Calculated properties

Crystal & Space group & System & Theory & Remark & Result \\
\hline
TlGeAsO6 & P312 & (11-22) surface & band alignment in G0W0 (on r2SCAN's bands) & about 0.8 eV more on a face of like energy & ionization energy (G0W0) 8.60 eV; electron affinity χ of the lowest-energy surface from G_0W_0 5.92 eV \\
Rb2CaHfO4 & P2/c & (100) surface & band alignment in G0W0 (on r2SCAN's bands) & - & ionization energy (G0W0) 2.72 eV; electron affinity from one-shot GW -3.45 eV \\
Zn3TeO4F4 & P2/c & (010) surface & band alignment in G0W0 (on r2SCAN's bands) & about 0.3 eV more on a face of like energy & ionization energy (G0W0) 9.61 eV; electron affinity χ of the lowest-energy surface from G_0W_0 5.20 eV \\
In4Ga8O15(AsO4)2 & P321 & (0001) surface & band alignment in G0W0 (on r2SCAN's bands) & - & ionization energy (G0W0) 11.09 eV; electron affinity χ of the lowest-energy surface from G_0W_0 7.60 eV \\